DFT results

ordered Zr0.5Ti0.5O2 (space group Pmmn, No. 59) was studied in r²SCAN, where its a equals 3.478 Å, its cell parameter along the b axis equals 3.513 Å, its c-axis length equals 10.39 Å, its mass density equals 5.311 g/cc and its ⟨dNN⟩ equals 1.986 Å. As measured, Zr0.5Ti0.5O2 (orthorhombic, Pbcn) has a density of 5.15 g/cm³ (theoretical density from unit cell).
Within optB88-vdW, MnFe2Pd3Ni6 (space group Pmm2, No. 25) (under biaxial strain of +2.4% in the (001) plane) is found to have a DOS near EF (about ±0.4 eV) of 0.879 states/eV per atom, a DOS spin polarization near EF of -45.87 % and a largest local magnetic moment (spin contribution) of 3.513 Bohr magnetons.
ordered SnS0.5Se1.5 (space group P3m1, No. 156) was studied in PBE+D3(BJ)+SOC, where its DOS near EF (about ±0.2 eV) equals 0.405 states/eV per atom.
Within r²SCAN, W2Mo2Ru3Rh (space group Pm, No. 6) is found to have a volume of 14.7 Å³/atom.
Within HSE06@PBE, monoclinic aluminum orthoniobate is found to have a computed VBM–CBM gap of 5.64 eV.
Within HSE06@PBE, SnZnO2 (space group Aem2, No. 39) is found to have a computed VBM–CBM gap of 2.39 eV.
Within r²SCAN, ordered Mg0.5Cd0.5CoO2 (space group Pm, No. 6) (remark: not the ground state) is found to have a formation energy of -1.56 eV/atom.
NiAs-type molybdenum mononitride was studied in rev-vdW-DF2, where its DOS near EF (about ±0.2 eV) equals 0.480 states/eV per atom and its average Fermi velocity equals 6.808 10⁵ m/s.
lead(II) zirconate (space group P4mm, No. 99) (lattice parameters set to PbTiO3 values) was studied in HSE, where its computed VBM–CBM gap equals 3.08 eV.
NiCuIn3 (space group P3m1, No. 156) was studied in WC, where its DOS near EF (about ±0.2 eV) equals 0.268 states/eV per atom.
Within GGA-PBEsol, GeSi2O6 (space group C2, No. 5) (under biaxial strain of +1% in the (001) plane) is found to have an energy difference ΔE with respect to the unstrained lattice of 0.278 meV/atom and an average in-plane stress (σxx + σyy)/2 (tensile > 0) of 0.696 GPa.
CdZnO2 (space group P3m1) (+4.5% biaxial strain in the (0001) plane) was studied in HSE03, where its computed lowest direct bandgap equals 1.148 eV.